Relaxed structures from a DFT study of W at the Σ27 (115)[1-10] symmetric tilt grain boundary in fcc Cu

They can include metastable forms and reference structures, such as a clean host or a free molecule. Learned potentials proposed many of the starting structures, and made any amorphous part.

A bicrystal and its third vector (Cu215W), relaxed in r2SCAN:
216
Lattice="7.5851 0 0 0 13.1378 0.0014 0 0.0027 25.015" pbc="T T T"
Cu 2.518 7.576 0.283
Cu 5.045 7.576 0.283
Cu 7.574 7.574 0.287
Cu 1.253 2.954 0.717
Cu 3.782 2.955 0.716
Cu 6.31 2.954 0.717
Cu 1.256 5.515 1.01
Cu 3.782 5.513 1.013
Cu 6.308 5.515 1.01
Cu 2.515 10.705 0.959
Cu 5.049 10.705 0.959
Cu 7.574 10.701 0.965
Cu 1.253 12.785 1.395
Cu 3.781 12.786 1.399
Cu 6.31 12.785 1.395
Cu 3.782 8.713 2.049
Cu 1.255 8.713 2.052
Cu 6.309 8.713 2.052
Cu 2.517 1.591 2.286
Cu 5.047 1.591 2.286
Cu 7.574 1.59 2.288
Cu 2.517 4.092 2.637
Cu 5.047 4.092 2.637
Cu 7.575 4.094 2.634
Cu 2.518 6.682 3.019
Cu 5.047 6.682 3.019
Cu 7.575 6.679 3.015
Cu 1.253 10.969 3.096
Cu 3.782 10.966 3.082
Cu 6.312 10.969 3.096
Cu 1.254 0.128 3.82
Cu 3.782 0.125 3.818
Cu 6.311 0.128 3.82
Cu 1.254 2.541 4.238
Cu 3.782 2.537 4.233
Cu 6.311 2.541 4.238
Cu 2.523 9.146 4.195
Cu 5.042 9.146 4.195
Cu 7.575 9.137 4.19
Cu 1.255 4.978 4.608
Cu 3.783 4.978 4.607
Cu 6.31 4.978 4.608
Cu 2.522 11.617 5.163
Cu 5.044 11.617 5.163
Cu 7.575 11.618 5.171
Cu 1.258 7.336 5.254
Cu 3.783 7.336 5.259
Cu 6.309 7.336 5.254
Cu 2.519 0.896 5.817
Cu 5.046 0.896 5.817
Cu 7.575 0.896 5.814
Cu 2.522 3.283 6.241
Cu 5.045 3.284 6.241
Cu 7.576 3.282 6.242
Cu 1.254 9.857 6.267
Cu 3.783 9.865 6.28
Cu 6.312 9.857 6.267
Cu 2.52 5.667 6.679
Cu 5.047 5.667 6.679
Cu 7.576 5.667 6.674
Cu 2.519 8.087 7.345
Cu 5.049 8.087 7.345
Cu 7.576 8.08 7.341
Cu 1.26 12.362 7.255
Cu 3.783 12.357 7.251
Cu 6.307 12.362 7.255
Cu 1.257 1.592 7.887
Cu 3.783 1.575 7.888
Cu 6.309 1.592 7.887
Cu 1.255 4.027 8.248
Cu 6.313 4.027 8.248
Cu 3.784 4.01 8.252
Cu 2.519 10.563 8.361
Cu 5.048 10.563 8.361
Cu 7.576 10.553 8.354
Cu 1.256 6.432 8.679
Cu 3.784 6.429 8.678
Cu 6.311 6.432 8.679
Cu 1.256 8.708 9.435
Cu 3.784 8.715 9.433
Cu 6.313 8.708 9.435
Cu 2.539 13.005 9.519
Cu 5.029 13.005 9.519
W 7.577 13.011 9.528
Cu 2.521 2.47 9.861
Cu 5.047 2.47 9.861
Cu 7.577 2.504 9.866
Cu 2.521 4.96 10.197
Cu 5.048 4.96 10.197
Cu 7.577 4.983 10.203
Cu 1.261 10.926 10.526
Cu 6.308 10.926 10.526
Cu 3.784 10.951 10.513
Cu 1.264 6.887 11.121
Cu 3.785 6.875 11.117
Cu 6.306 6.887 11.121
Cu 1.26 1.119 11.532
Cu 3.784 1.099 11.517
Cu 6.309 1.12 11.532
Cu 2.527 8.945 11.584
Cu 5.042 8.945 11.584
Cu 7.577 8.939 11.583
Cu 1.256 3.645 11.79
Cu 3.785 3.626 11.78
Cu 6.313 3.645 11.79
Cu 2.519 12.179 12.223
Cu 5.05 12.179 12.224
Cu 7.577 12.187 12.221
Cu 2.524 5.568 12.813
Cu 5.045 5.568 12.814
Cu 7.577 5.575 12.812
Cu 1.255 10.201 13.218
Cu 3.785 10.213 13.211
Cu 6.315 10.201 13.218
Cu 2.522 2.48 13.494
Cu 5.047 2.48 13.494
Cu 7.577 2.482 13.495
Cu 1.257 7.633 13.53
Cu 3.784 7.63 13.531
Cu 6.312 7.633 13.53
Cu 1.255 0.387 13.915
Cu 3.785 0.388 13.905
Cu 6.315 0.387 13.915
Cu 1.256 4.455 14.588
Cu 3.784 4.457 14.597
Cu 6.312 4.455 14.588
Cu 2.519 11.573 14.783
Cu 5.05 11.573 14.783
Cu 7.577 11.569 14.789
Cu 2.523 9.071 15.142
Cu 5.045 9.071 15.142
Cu 7.577 9.069 15.144
Cu 2.517 6.49 15.542
Cu 5.051 6.49 15.542
Cu 7.576 6.489 15.539
Cu 1.257 2.189 15.618
Cu 3.784 2.19 15.625
Cu 6.311 2.189 15.618
Cu 1.256 13.026 16.331
Cu 3.784 13.027 16.33
Cu 6.313 13.026 16.33
Cu 2.517 4.013 16.722
Cu 5.051 4.013 16.722
Cu 7.576 4.014 16.718
Cu 1.257 10.619 16.747
Cu 3.784 10.622 16.742
Cu 6.311 10.619 16.746
Cu 1.255 8.189 17.123
Cu 3.784 8.187 17.123
Cu 6.312 8.189 17.123
Cu 2.519 1.527 17.692
Cu 5.049 1.527 17.692
Cu 7.576 1.527 17.69
Cu 1.254 5.828 17.768
Cu 3.783 5.827 17.764
Cu 6.313 5.828 17.768
Cu 2.518 12.256 18.333
Cu 5.049 12.256 18.333
Cu 7.576 12.257 18.333
Cu 1.253 3.291 18.784
Cu 3.783 3.291 18.782
Cu 6.314 3.291 18.784
Cu 2.522 9.875 18.76
Cu 5.045 9.875 18.76
Cu 7.576 9.874 18.758
Cu 2.519 7.491 19.191
Cu 5.046 7.49 19.191
Cu 7.575 7.491 19.193
Cu 1.254 0.782 19.777
Cu 3.783 0.781 19.772
Cu 6.312 0.782 19.777
Cu 2.518 5.072 19.844
Cu 5.047 5.072 19.844
Cu 7.575 5.071 19.846
Cu 1.254 11.562 20.402
Cu 3.783 11.564 20.402
Cu 6.312 11.562 20.402
Cu 1.255 9.128 20.768
Cu 3.782 9.128 20.772
Cu 6.31 9.128 20.768
Cu 2.518 2.583 20.851
Cu 5.047 2.583 20.851
Cu 7.575 2.582 20.855
Cu 1.254 6.716 21.191
Cu 3.782 6.717 21.189
Cu 6.311 6.716 21.191
Cu 1.255 4.422 21.926
Cu 3.782 4.422 21.924
Cu 6.31 4.422 21.926
Cu 2.517 0.126 22.014
Cu 5.048 0.127 22.014
Cu 7.575 0.128 22.015
Cu 2.518 10.677 22.373
Cu 5.046 10.677 22.373
Cu 7.575 10.674 22.371
Cu 2.518 8.177 22.72
Cu 5.046 8.177 22.72
Cu 7.574 8.177 22.716
Cu 1.254 2.171 22.992
Cu 3.782 2.17 22.988
Cu 6.31 2.171 22.992
Cu 1.252 6.243 23.621
Cu 3.782 6.241 23.619
Cu 6.311 6.243 23.621
Cu 1.252 12.078 24.009
Cu 3.782 12.079 24.015
Cu 6.311 12.078 24.009
Cu 2.517 4.166 24.061
Cu 5.046 4.166 24.061
Cu 7.574 4.169 24.065
Cu 1.251 9.53 24.289
Cu 3.782 9.532 24.29
Cu 6.313 9.53 24.289
Cu 2.518 0.999 24.735
Cu 5.045 0.999 24.734
Cu 7.574 0.999 24.736

A bicrystal and its third vector (Cu71W), relaxed in r2SCAN:
72
Lattice="2.5284 0 0.0001 0 13.1378 0.0073 0.0006 0.0139 25.0702" pbc="T T T"
Cu 2.527 7.579 0.259
Cu 1.263 2.96 0.711
Cu 2.527 10.705 0.938
Cu 1.263 5.521 1.006
Cu 1.263 12.784 1.392
Cu 1.263 8.707 2.028
Cu 2.527 1.593 2.279
Cu 2.527 4.092 2.632
Cu 2.527 6.685 3.019
Cu 1.263 10.958 3.068
Cu 1.263 0.12 3.808
Cu 1.263 2.536 4.227
Cu 2.527 9.132 4.173
Cu 1.263 4.982 4.601
Cu 2.527 11.599 5.139
Cu 1.263 7.34 5.266
Cu 2.527 0.885 5.799
Cu 2.527 3.279 6.224
Cu 1.263 9.844 6.261
Cu 2.527 5.668 6.673
Cu 1.263 12.322 7.228
Cu 2.527 8.084 7.369
Cu 1.263 1.588 7.864
Cu 1.263 4.02 8.23
Cu 2.527 10.511 8.381
Cu 1.263 6.418 8.682
Cu 1.264 8.666 9.488
W 2.527 12.983 9.562
Cu 2.527 2.505 9.864
Cu 2.528 4.959 10.189
Cu 1.263 10.85 10.603
Cu 1.264 6.834 11.156
Cu 1.263 1.166 11.587
Cu 2.528 8.875 11.659
Cu 1.264 3.662 11.798
Cu 2.527 12.199 12.266
Cu 2.528 5.556 12.865
Cu 1.264 10.202 13.249
Cu 2.528 2.547 13.544
Cu 1.264 7.61 13.598
Cu 1.264 0.433 13.953
Cu 1.264 4.507 14.681
Cu 2.528 11.596 14.806
Cu 2.528 9.091 15.184
Cu 2.528 6.525 15.626
Cu 1.264 2.222 15.669
Cu 1.264 13.05 16.363
Cu 2.528 4.029 16.796
Cu 1.264 10.649 16.777
Cu 1.264 8.222 17.177
Cu 2.528 1.547 17.732
Cu 1.264 5.855 17.824
Cu 2.528 12.28 18.367
Cu 2.528 9.902 18.797
Cu 1.264 3.3 18.85
Cu 2.528 7.517 19.241
Cu 1.264 0.802 19.816
Cu 2.528 5.091 19.894
Cu 1.264 11.585 20.437
Cu 1.264 9.153 20.809
Cu 2.528 2.594 20.913
Cu 1.264 6.737 21.233
Cu 1.264 4.442 21.972
Cu 2.528 0.148 22.055
Cu 2.528 10.701 22.41
Cu 2.528 8.201 22.756
Cu 1.264 2.19 23.047
Cu 1.264 6.264 23.659
Cu 2.528 4.191 24.111
Cu 1.264 12.104 24.055
Cu 1.264 9.556 24.324
Cu 2.528 1.023 24.791
